* CdPbPt (space group F-43m): GGA-PBEsol lowest optical phonon frequency at Γ (imaginary shown as negative) 110.2 cm⁻¹
* ordered Ga0.8Al0.2P0.8As0.2 (space group R3m): GGA-PBEsol lowest optical phonon frequency at Γ (imaginary shown as negative) 52.67 cm⁻¹
* Pt3S2Se4 (space group C2/m): GGA-PBEsol lowest optical phonon frequency at Γ (imaginary shown as negative) 97.43 cm⁻¹
* strontium nitride fluoride (space group R-3m): GGA-PBE lowest optical phonon frequency at Γ (imaginary shown as negative) 103.6 cm⁻¹
* Hf3ZrS5Se3 (space group Pm): PET-MAD-S 1.6+D3(BJ) (machine-learned potential) lowest optical phonon frequency at Γ (imaginary shown as negative) 50.10 cm⁻¹
* CdHgNaSc (space group P4mm): GGA-PBEsol lowest optical phonon frequency at Γ (imaginary shown as negative) 72.63 cm⁻¹
* IrO4W (space group Cmmm): GGA-PBEsol lowest optical phonon frequency at Γ (imaginary shown as negative) 113.9 cm⁻¹
* InPtSn (space group Pmmn): GGA-PBEsol lowest optical phonon frequency at Γ (imaginary shown as negative) 43.93 cm⁻¹